First-principles data

When Cd2ZnBe2SSe4 (space group Cm, monoclinic) is calculated with PET-OMat-S (machine-learned potential), the arithmetic mean of the Voigt and Reuss shear moduli is 27.13 GPa, the aggregate Young's modulus Y (VRH) is 70.17 GPa, the highest phonon frequency at q = 0 for the cell used in the calculation is 499.0 cm-1, the mixing energy relative to Be2Cd3SSe4 and Be2Zn3SSe4 in the Imm2 structure is 6.119 meV/atom, the Poisson's ratio νH in the Hill approximation is 0.293 and the polycrystalline longitudinal elastic wave velocity vl is 4.369 km s⁻¹.
When KRb2As (space group P63/mmc, hexagonal) is calculated with SevenNet-0 (machine-learned potential), the arithmetic mean of the Voigt and Reuss shear moduli is 7.22 GPa, the aggregate Young's modulus Y (VRH) is 17.94 GPa, the stiffness matrix element C11 is 20.38 GPa, the stiffness matrix element C12 is 6.86 GPa, the stiffness matrix element C13 is 7.14 GPa and the stiffness matrix element C33 is 21.17 GPa.
We ran MACE-MPA-0 (machine-learned potential) on NbTa5W3 (space group Imm2) and found that its arithmetic mean of the Voigt and Reuss shear moduli is 72.75 GPa, its aggregate Young's modulus Y (VRH) is 199.1 GPa, its highest phonon frequency at q = 0 for the cell used in the calculation is 206.4 cm-1, its mixing energy relative to NbW8 and NbTa8 in the I4/mmm structure is -62.15 meV/atom, its Poisson's ratio νH in the Hill approximation is 0.368 and its polycrystalline longitudinal elastic wave velocity vl is 4.619 km s⁻¹.
We ran PET-OMat-S (machine-learned potential) on Pb6PtNiSrBa (space group Amm2, orthorhombic) and found that its arithmetic mean of the Voigt and Reuss shear moduli is 13.07 GPa, its aggregate Young's modulus Y (VRH) is 35.87 GPa, its highest phonon frequency at q = 0 for the cell used in the calculation is 177.3 cm-1, its mixing energy relative to BaSrPt2Pb6 and BaSrNi2Pb6 in the Amm2 structure is 0.644 meV/atom, its Poisson's ratio νH in the Hill approximation is 0.372 and its polycrystalline longitudinal elastic wave velocity vl is 2.576 km s⁻¹.
When Al2TiSr2BaO9 (space group P-3m1, trigonal) is calculated with MACE-MPA-0 (machine-learned potential), the arithmetic mean of the Voigt and Reuss shear moduli is 78.71 GPa, the aggregate Young's modulus Y (VRH) is 202.2 GPa, the stiffness matrix element C11 is 261.9 GPa, the stiffness matrix element C12 is 105.2 GPa, the stiffness matrix element C13 is 101.7 GPa and the stiffness matrix element C33 is 268.3 GPa.
When InAg3Au (space group R3m, rhombohedral) is calculated with SevenNet-l3i5 (machine-learned potential), the arithmetic mean of the Voigt and Reuss shear moduli is 7.64 GPa, the aggregate Young's modulus Y (VRH) is 22.18 GPa, the stiffness matrix element C11 is 86.09 GPa, the stiffness matrix element C12 is 77.18 GPa, the stiffness matrix element C13 is 65.54 GPa and the stiffness matrix element C33 is 106.6 GPa.
When NiRuCaSi2 (space group I-4m2, tetragonal) is calculated with MACE-MPA-0 (machine-learned potential), the arithmetic mean of the Voigt and Reuss shear moduli is 56.46 GPa, the aggregate Young's modulus Y (VRH) is 144.3 GPa, the stiffness matrix element C11 is 180.9 GPa, the stiffness matrix element C12 is 69.32 GPa, the stiffness matrix element C13 is 78.18 GPa and the stiffness matrix element C33 is 162.4 GPa.
When TaFeRhZn (space group F-43m) is calculated with MACE-MPA-0 (machine-learned potential), the arithmetic mean of the Voigt and Reuss shear moduli is 66.27 GPa, the aggregate Young's modulus Y (VRH) is 180.9 GPa, the stiffness matrix element C11 is 268.1 GPa, the stiffness matrix element C12 is 200.7 GPa, the stiffness matrix element C44 is 104.0 GPa and the Poisson's ratio νH in the Hill approximation is 0.365.
We ran MACE-MPA-0 (machine-learned potential) on ZnLa8 (space group I4/mmm, tetragonal) and found that its arithmetic mean of the Voigt and Reuss shear moduli is 16.21 GPa, its aggregate Young's modulus Y (VRH) is 40.51 GPa, its stiffness matrix element C11 is 49.24 GPa, its stiffness matrix element C12 is 8.18 GPa, its stiffness matrix element C13 is 21.12 GPa and its stiffness matrix element C33 is 44.02 GPa.
We ran MACE-MPA-0 (machine-learned potential) on Au8V (space group I4/mmm, tetragonal) (remark: not the ground state) and found that its arithmetic mean of the Voigt and Reuss shear moduli is 25.41 GPa, its aggregate Young's modulus Y (VRH) is 71.59 GPa, its stiffness matrix element C11 is 159.2 GPa, its stiffness matrix element C12 is 109.0 GPa, its stiffness matrix element C13 is 122.3 GPa and its stiffness matrix element C33 is 149.9 GPa.
We ran PET-OMat-S+D3(BJ) (machine-learned potential) on Sn2SSe3 (space group Pmn21, orthorhombic) and found that its arithmetic mean of the Voigt and Reuss shear moduli is 20.87 GPa, its aggregate Young's modulus Y (VRH) is 52.53 GPa and its Poisson's ratio νH in the Hill approximation is 0.259.
When Bi2Sn8AsP3 (space group Pm, monoclinic) is calculated with MACE-MPA-0 (machine-learned potential) (remark: doubtful: it relaxed to a cell whose proportions differ from the given one's by over 8%), the arithmetic mean of the Voigt and Reuss shear moduli is 15.28 GPa, the aggregate Young's modulus Y (VRH) is 40.99 GPa, the highest phonon frequency at q = 0 for the cell used in the calculation is 225.2 cm-1, the mixing energy relative to Sn4BiP2 and Sn4BiAs2 in the R-3m structure is 2.529 meV/atom, the Poisson's ratio νH in the Hill approximation is 0.341 and the polycrystalline longitudinal elastic wave velocity vl is 3.033 km s⁻¹.
We ran MACE-MPA-0 (machine-learned potential) on Ni6Au3Pd2Mn (space group Pmm2, orthorhombic) and found that its arithmetic mean of the Voigt and Reuss shear moduli is 30.85 GPa, its aggregate Young's modulus Y (VRH) is 86.83 GPa, its highest phonon frequency at q = 0 for the cell used in the calculation is 252.2 cm-1, its mixing energy relative to MnPd5Ni6 and MnAu5Ni6 in the Pmm2 structure is -4.786 meV/atom, its Poisson's ratio νH in the Hill approximation is 0.407 and its polycrystalline longitudinal elastic wave velocity vl is 4.037 km s⁻¹.
When Al2Ga4PSb5 (space group R3, rhombohedral) is calculated with PET-OMat-S (machine-learned potential), the arithmetic mean of the Voigt and Reuss shear moduli is 29.50 GPa, the aggregate Young's modulus Y (VRH) is 73.39 GPa, the stiffness matrix element C11 is 90.00 GPa, the stiffness matrix element C12 is 31.72 GPa, the stiffness matrix element C13 is 20.56 GPa and the stiffness matrix element C33 is 104.4 GPa.
We ran PET-MAD-S 1.6 (machine-learned potential) on Ti4Ru8Sn3Ge (space group Pm-3m) and found that its arithmetic mean of the Voigt and Reuss shear moduli is 127.4 GPa, its aggregate Young's modulus Y (VRH) is 316.4 GPa, its highest phonon frequency at q = 0 for the cell used in the calculation is 329.2 cm-1, its mixing energy relative to TiRu2Ge and TiRu2Sn in the Fm-3m structure is 6.288 meV/atom, its Poisson's ratio νH in the Hill approximation is 0.241 and its polycrystalline longitudinal elastic wave velocity vl is 6.131 km s⁻¹.
When Pd2Ni2Pt4Mg (space group Imm2, orthorhombic) is calculated with r2SCAN meta-GGA (remark: doubtful), the arithmetic mean of the Voigt and Reuss shear moduli is 77.20 GPa, the aggregate Young's modulus Y (VRH) is 203.8 GPa, the highest phonon frequency at q = 0 for the cell used in the calculation is 321.2 cm-1, the mixing energy relative to MgPt4Pd4 and MgPt4Ni4 in the I4/mmm structure is 6.483 meV/atom, the Poisson's ratio νH in the Hill approximation is 0.320 and the polycrystalline longitudinal elastic wave velocity vl is 4.471 km s⁻¹.
When Cs3AuO (space group P63/mmc) is calculated with r2SCAN meta-GGA, the arithmetic mean of the Voigt and Reuss shear moduli is 3.33 GPa, the aggregate Young's modulus Y (VRH) is 9.09 GPa, the stiffness matrix element C11 is 21.92 GPa, the stiffness matrix element C12 is 7.19 GPa, the stiffness matrix element C13 is 3.47 GPa and the stiffness matrix element C33 is 28.04 GPa.
When IrRu3Hf4 (space group I4/mmm, tetragonal) is calculated with PET-OMAD-S (machine-learned potential), the arithmetic mean of the Voigt and Reuss shear moduli is 80.10 GPa, the aggregate Young's modulus Y (VRH) is 211.9 GPa, the stiffness matrix element C11 is 308.2 GPa, the stiffness matrix element C12 is 140.1 GPa, the stiffness matrix element C13 is 148.4 GPa and the stiffness matrix element C33 is 302.1 GPa.
We ran r2SCAN meta-GGA on InGaAl2B2Sb6 (space group C2) and found that its arithmetic mean of the Voigt and Reuss shear moduli is 36.37 GPa, its aggregate Young's modulus Y (VRH) is 91.22 GPa, its mixing energy relative to InAlBSb3 and GaAlBSb3 in the Imm2 structure is 4.806 meV/atom, its Poisson's ratio νH in the Hill approximation is 0.254, its Vickers hardness HV from an empirical formula is 5.493 GPa and its polycrystalline longitudinal elastic wave velocity vl is 4.592 km s⁻¹.
When zinc-blende scandium nitride is calculated with r2SCAN meta-GGA, the arithmetic mean of the Voigt and Reuss shear moduli is 48.10 GPa, the aggregate Young's modulus Y (VRH) is 130.3 GPa, the stiffness matrix element C11 is 182.3 GPa, the stiffness matrix element C12 is 133.4 GPa, the stiffness matrix element C44 is 75.45 GPa and the Poisson's ratio νH in the Hill approximation is 0.355.
We ran BLYP on AlHg2AgTe4 (space group I-42m, tetragonal) and found that its arithmetic mean of the Voigt and Reuss shear moduli is 13.52 GPa, its aggregate Young's modulus Y (VRH) is 35.23 GPa, its stiffness matrix element C11 is 41.58 GPa, its stiffness matrix element C12 is 23.74 GPa and its stiffness matrix element C13 is 24.30 GPa.
When Ga8P2As4BiSb (space group I-42m, tetragonal) is calculated with PET-MAD-S 1.6 (machine-learned potential), the arithmetic mean of the Voigt and Reuss shear moduli is 40.05 GPa, the aggregate Young's modulus Y (VRH) is 98.59 GPa, the highest phonon frequency at q = 0 for the cell used in the calculation is 339.2 cm-1, the mixing energy relative to Ga4PAs2Sb and Ga4PAs2Bi in the P-4m2 structure is 1.388 meV/atom, the Poisson's ratio νH in the Hill approximation is 0.231 and the polycrystalline longitudinal elastic wave velocity vl is 4.587 km s⁻¹.
When Hf3Se4 (space group C2/m, monoclinic) is calculated with PET-OMat-S (machine-learned potential), the arithmetic mean of the Voigt and Reuss shear moduli is 29.92 GPa, the aggregate Young's modulus Y (VRH) is 78.98 GPa, the Poisson's ratio νH in the Hill approximation is 0.320, the polycrystalline longitudinal elastic wave velocity vl is 3.521 km s⁻¹, the polycrystalline shear wave velocity is 1.812 km s⁻¹ and the elastic Debye temperature θD is 215.1 K.
We ran SevenNet-0 (machine-learned potential) on NiScMg (space group P4/mmm, tetragonal) (remark: doubtful: it relaxed to a cell whose proportions differ from the given one's by over 8%) and found that its arithmetic mean of the Voigt and Reuss shear moduli is 23.66 GPa, its aggregate Young's modulus Y (VRH) is 63.82 GPa, its stiffness matrix element C11 is 97.83 GPa, its stiffness matrix element C12 is 46.72 GPa, its stiffness matrix element C13 is 62.80 GPa and its stiffness matrix element C33 is 93.50 GPa.
We ran SevenNet-0 (machine-learned potential) on Ag2Ge4As5P (space group P1, triclinic) and found that its arithmetic mean of the Voigt and Reuss shear moduli is 10.77 GPa, its aggregate Young's modulus Y (VRH) is 30.06 GPa, its highest phonon frequency at q = 0 for the cell used in the calculation is 319.2 cm-1, its mixing energy relative to AgGe2P3 and AgGe2As3 in the Cc structure is -9.483 meV/atom, its Poisson's ratio νH in the Hill approximation is 0.395 and its polycrystalline longitudinal elastic wave velocity vl is 3.435 km s⁻¹.
We ran PET-OMAD-S (machine-learned potential) on LaAgZn2 (space group Pnma) and found that its arithmetic mean of the Voigt and Reuss shear moduli is 30.43 GPa, its aggregate Young's modulus Y (VRH) is 79.78 GPa, its Poisson's ratio νH in the Hill approximation is 0.311, its polycrystalline longitudinal elastic wave velocity vl is 3.765 km s⁻¹, its polycrystalline shear wave velocity is 1.973 km s⁻¹ and its elastic Debye temperature θD is 241.9 K.
We ran PET-OMat-S (machine-learned potential) on Ag2Al2SeS3 (space group C2) and found that its arithmetic mean of the Voigt and Reuss shear moduli is 19.15 GPa, its aggregate Young's modulus Y (VRH) is 51.94 GPa, its highest phonon frequency at q = 0 for the cell used in the calculation is 416.3 cm-1, its mixing energy relative to AgAlS2 and AgAlSe2 in the I-42d structure is 3.501 meV/atom, its Poisson's ratio νH in the Hill approximation is 0.356 and its polycrystalline longitudinal elastic wave velocity vl is 4.566 km s⁻¹.
We ran DFT (PBEsol) on RhKRb2Cl6 (space group P-3m1, trigonal) and found that its arithmetic mean of the Voigt and Reuss shear moduli is 6.36 GPa, its aggregate Young's modulus Y (VRH) is 15.54 GPa, its stiffness matrix element C11 is 20.24 GPa, its stiffness matrix element C12 is 5.63 GPa and its stiffness matrix element C13 is 2.49 GPa.
When Hg2MgSTeSe (space group P1, triclinic) is calculated with r2SCAN meta-GGA, the arithmetic mean of the Voigt and Reuss shear moduli is 14.91 GPa, the aggregate Young's modulus Y (VRH) is 40.49 GPa, the mixing energy relative to MgHg2STe2 and MgHg2SSe2 in the Cm structure is -8.935 meV/atom, the Poisson's ratio νH in the Hill approximation is 0.357, the polycrystalline longitudinal elastic wave velocity vl is 3.262 km s⁻¹ and the polycrystalline shear wave velocity is 1.536 km s⁻¹.
We ran MACE-MPA-0 (machine-learned potential) on Ta6CrRu (space group I4/mmm) and found that its arithmetic mean of the Voigt and Reuss shear moduli is 84.55 GPa, its aggregate Young's modulus Y (VRH) is 229.5 GPa, its stiffness matrix element C11 is 380.1 GPa, its stiffness matrix element C12 is 230.2 GPa, its stiffness matrix element C13 is 198.4 GPa and its stiffness matrix element C33 is 395.1 GPa.
When Hg6TeS5 (space group P1) is calculated with PET-OMAD-S+D3(BJ) (machine-learned potential), the arithmetic mean of the Voigt and Reuss shear moduli is 17.39 GPa, the aggregate Young's modulus Y (VRH) is 45.15 GPa, the highest phonon frequency at q = 0 for the cell used in the calculation is 331.9 cm-1, the mixing energy relative to HgTe and HgS in the P3221 structure is 18.09 meV/atom, the Poisson's ratio νH in the Hill approximation is 0.298 and the polycrystalline longitudinal elastic wave velocity vl is 2.575 km s⁻¹.
We ran PET-OMat-S (machine-learned potential) on Co3Zn5Pt (space group Imm2, orthorhombic) and found that its arithmetic mean of the Voigt and Reuss shear moduli is 46.54 GPa, its aggregate Young's modulus Y (VRH) is 125.3 GPa, its highest phonon frequency at q = 0 for the cell used in the calculation is 219.4 cm-1, its mixing energy relative to PtZn8 and PtCo8 in the I4/mmm structure is 25.27 meV/atom, its Poisson's ratio νH in the Hill approximation is 0.346 and its polycrystalline longitudinal elastic wave velocity vl is 4.461 km s⁻¹.